Calculations on NaPdIO6 (P312) with r²SCAN yield a DOS effective mass m_d* of the conduction band of 4.3 m_e, an electron effective density of states (Nc) at 300 K of 2.3e+20 cm^-3, an energy of the next conduction band above the lowest one of 0.41 eV, a hole effective mass m_p* of 7.1 m_e, a m*_DOS,h of 11 m_e and an effective density of states for holes at T = 300 K of 9.2e+20 cm^-3. With r²SCAN, we obtain for CaCo3P2 (C2/m) an E_form of -0.67 eV/atom. With r²SCAN, we obtain for Au2Ge2Sr5 (Cmce) an average atomic basin volume of strontium from Bader analysis of 21.6 Å^3, an average atomic basin volume of gold from Bader analysis of 45.1 Å^3 and an average atomic basin volume of germanium from Bader analysis of 41.0 Å^3. With r²SCAN, we obtain for AlHfMoNb (F-43m) an interband contribution to ε_2 at 0.5 eV of 61, an interband contribution to ε_2 at 0.75 eV of 58, an interband contribution to ε_2 at 1 eV of 63, an interband contribution to ε_2 at 1.25 eV of 43, an interband contribution to ε_2 at 1.5 eV of 36 and an interband contribution to ε_2 at 2 eV of 19. Calculations on Cu3Gd3Sb4 (I-43d) with r²SCAN yield a distance to the convex hull of 0.0 meV/atom, a crystal binding energy relative to isolated atoms of 4.22 eV/atom, a volumetric mass density of 8.59 g/cm3 and a SOC-corrected formation energy of -0.824 eV/atom. Calculations on Al2La4O9 (P2_1/c) with r²SCAN yield an elastic stiffness constant C11 of 206 GPa, an elastic stiffness constant C12 of 92.1 GPa, an elastic stiffness constant C13 of 78.0 GPa, an elastic stiffness constant C22 of 203 GPa, an elastic stiffness constant C23 of 82.7 GPa and an elastic stiffness constant C33 of 161 GPa. Calculations on Ce4O10Zr (R-3m) with r²SCAN yield a VB1–VB2 splitting of 0.12 eV. With r2SCAN shifted to the HSE06 gap, we obtain for Bi2CsO5Rb3 (Cm) a photon energy hν at the 1 per micron onset of direct absorption of 4.03 eV, a calculated absorption onset energy minus bandgap of 0.02 eV, a photon energy hν at the 10 per micron onset of direct absorption of 4.18 eV, an α at 589 nm (direct transitions only) of 0.00 per μm and an ideal solar cell efficiency for a 0.5 μm thick absorber with direct absorption only of 0.0 %. With r²SCAN, we obtain for CuPd3Pt4 (C2/m) an unscreened plasma energy of the conduction electrons of 4.92 eV, a lowest principal unscreened plasma frequency of 4.25 eV, a −ε_1/ε_2 at 633 nm of 0.99, a solar absorptance of an opaque sample of 22 %, a light transmittance τ_v of a 10 nm layer of 20 % and a width of the hyperbolic region of 0.00 eV. With HSE, we obtain for BCuO5Pa (C2/c) a size of the largest magnetic moment inside any copper atomic sphere of 0.74 μ_B and a size of the largest magnetic moment inside any oxygen atomic sphere of 0.10 μ_B. With r²SCAN, we obtain for Au3Mg2Zn5 (Cmc2_1) a ⟨q_Bader⟩(Mg) of 1.61 e, a ⟨q_Bader⟩(Au) of -1.43 e and a ⟨q_Bader⟩(Zn) of 0.22 e. Calculations on TiMoAs2 (P-3m1) with r²SCAN yield an unscreened plasma energy of the conduction electrons of 3.06 eV, a lowest principal unscreened plasma frequency of 2.86 eV, a lowest bulk plasmon energy of 20.62 eV, a −ε_1/ε_2 at 633 nm of 0.07, a solar absorptance of an opaque sample of 43 % and a light transmittance τ_v of a 10 nm layer of 24 %. Calculations on HgMgSe2 (Cm) with r2SCAN+rVV10 yield a shear modulus of 19.3 GPa, a Young's modulus of 51.2 GPa, a ν of 0.32, a volumetric mass density of 6.38 g/cm3, a bulk modulus of 43.6 GPa and an A^U of 2.4. Calculations on Ir4NiRh4 (I4/mmm) with r²SCAN yield a shear modulus of 176 GPa, a Young's modulus of 444 GPa, a ν of 0.26, a volumetric mass density of 16.8 g/cm3, a bulk modulus of 311 GPa and an A^U of 0.27. With r²SCAN, we obtain for SrCa4Pd5 (P4/mmm) a ⟨q_Bader⟩(Sr) of 1.28 e, a ⟨q_Bader⟩(Ca) of 1.34 e and a ⟨q_Bader⟩(Pd) of -1.33 e. With r²SCAN, we obtain for In2Pt9W (P4/mmm) a magnitude of the W spin magnetic moment with spin-orbit coupling of 0.25 μ_B.